- ordered Al2Te1.5S1.5 [#8]: OFR2 CBM effective mass 0.50 mₑ